First-principles data

When Ta2WNbP4 (space group P-6m2) is calculated with r2SCAN, the phonon-limited basal-plane resistivity at 300 K is 26.30 μΩ-cm, the c-axis resistivity due to electron-phonon scattering at 300 K is 22.51 μΩ-cm, the electron-phonon coupling parameter is 0.223 and the average distance an electron travels between collisions at 300 K is 11.15 nm.
We ran r2SCAN on TaAuZn4 (space group P6/mmm) and found that its phonon-limited basal-plane resistivity at 300 K is 28.96 μΩ-cm, its c-axis resistivity due to electron-phonon scattering at 300 K is 16.04 μΩ-cm, its electron-phonon coupling parameter is 0.446 and its average distance an electron travels between collisions at 300 K is 6.304 nm.
We ran r2SCAN on Sr2Si3Al (space group P-6m2) (on the lattice of Sr2Ga3Al) and found that its phonon-limited basal-plane resistivity at 300 K is 44.30 μΩ-cm, its c-axis resistivity due to electron-phonon scattering at 300 K is 149.9 μΩ-cm, its electron-phonon coupling parameter is 0.985 and its average distance an electron travels between collisions at 300 K is 3.413 nm.
We ran r2SCAN on Ag2CuSn (space group P4/mmm) (on the lattice of Pd2CuSn) and found that its phonon-limited basal-plane resistivity at 300 K is 5.070 μΩ-cm, its c-axis resistivity due to electron-phonon scattering at 300 K is 5.232 μΩ-cm, its electron-phonon coupling parameter is 0.289 and its average distance an electron travels between collisions at 300 K is 17.61 nm.
We ran PBEsol on Zr2WV3 (space group R-3m) (on the lattice of Zr2WMo3) (remark: doubtful) and found that its phonon-limited basal-plane resistivity at 300 K is 104.5 μΩ-cm, its c-axis resistivity due to electron-phonon scattering at 300 K is 73.91 μΩ-cm, its electron-phonon coupling parameter is 0.970 and its average distance an electron travels between collisions at 300 K is 1.044 nm.
When RuPd2NiGe2 (space group P-4m2) is calculated with r2SCAN, the phonon-limited basal-plane resistivity at 300 K is 64.38 μΩ-cm, the c-axis resistivity due to electron-phonon scattering at 300 K is 85.23 μΩ-cm, the electron-phonon coupling parameter is 0.937 and the average distance an electron travels between collisions at 300 K is 2.106 nm.
When ordered NbW0.5Mo0.5 (space group P4mm) is calculated with r2SCAN, the phonon-limited basal-plane resistivity at 300 K is 4.779 μΩ-cm, the c-axis resistivity due to electron-phonon scattering at 300 K is 5.416 μΩ-cm, the electron-phonon coupling parameter is 0.276 and the average distance an electron travels between collisions at 300 K is 15.29 nm.
We ran r2SCAN on Hf2Nb2Al3 (space group P6/mmm) (on the lattice of Hf2Zr2Al3) and found that its phonon-limited basal-plane resistivity at 300 K is 88.32 μΩ-cm, its c-axis resistivity due to electron-phonon scattering at 300 K is 67.20 μΩ-cm, its electron-phonon coupling parameter is 0.878 and its average distance an electron travels between collisions at 300 K is 2.497 nm.
We ran r2SCAN on BaZnAgGe2 (space group I-4m2) and found that its phonon-limited basal-plane resistivity at 300 K is 23.81 μΩ-cm, its c-axis resistivity due to electron-phonon scattering at 300 K is 26.82 μΩ-cm, its electron-phonon coupling parameter is 0.452 and its average distance an electron travels between collisions at 300 K is 8.617 nm.
When Mg6InSn (space group P4/mmm) is calculated with r2SCAN, the phonon-limited basal-plane resistivity at 300 K is 7.638 μΩ-cm, the c-axis resistivity due to electron-phonon scattering at 300 K is 8.637 μΩ-cm, the electron-phonon coupling parameter is 0.375 and the average distance an electron travels between collisions at 300 K is 14.57 nm.
We ran r2SCAN on Zr3ZnPtNiAl3 (space group P-6) (remark: doubtful) and found that its phonon-limited basal-plane resistivity at 300 K is 389.0 μΩ-cm, its c-axis resistivity due to electron-phonon scattering at 300 K is 91.37 μΩ-cm, its electron-phonon coupling parameter is 0.834 and its average distance an electron travels between collisions at 300 K is 2.623 nm.
When SrCo2Ge2 (space group I4/mmm) is calculated with PBEsol, the phonon-limited basal-plane resistivity at 300 K is 21.85 μΩ-cm, the c-axis resistivity due to electron-phonon scattering at 300 K is 11.87 μΩ-cm, the electron-phonon coupling parameter is 0.181 and the average distance an electron travels between collisions at 300 K is 12.17 nm.
We ran r2SCAN on Zr3NbGa2C2 (space group P3m1) (on the lattice of Zr3NbAl2C2) and found that its phonon-limited basal-plane resistivity at 300 K is 43.63 μΩ-cm, its c-axis resistivity due to electron-phonon scattering at 300 K is 75.59 μΩ-cm, its electron-phonon coupling parameter is 0.409 and its average distance an electron travels between collisions at 300 K is 5.527 nm.
We ran r2SCAN on Sr4MgAg (space group P4/mmm) and found that its phonon-limited basal-plane resistivity at 300 K is 28.35 μΩ-cm, its c-axis resistivity due to electron-phonon scattering at 300 K is 27.77 μΩ-cm, its electron-phonon coupling parameter is 0.323 and its average distance an electron travels between collisions at 300 K is 8.168 nm.
We ran PBEsol on SrPt3P (space group I4mm) (on the lattice of CaPt3P) and found that its phonon-limited basal-plane resistivity at 300 K is 53.51 μΩ-cm, its c-axis resistivity due to electron-phonon scattering at 300 K is 25.55 μΩ-cm, its electron-phonon coupling parameter is 0.506 and its average distance an electron travels between collisions at 300 K is 3.756 nm.
When MgLaSn (space group I4/mmm) is calculated with r2SCAN, the phonon-limited basal-plane resistivity at 300 K is 66.67 μΩ-cm, the c-axis resistivity due to electron-phonon scattering at 300 K is 89.28 μΩ-cm, the electron-phonon coupling parameter is 0.310 and the average distance an electron travels between collisions at 300 K is 5.108 nm.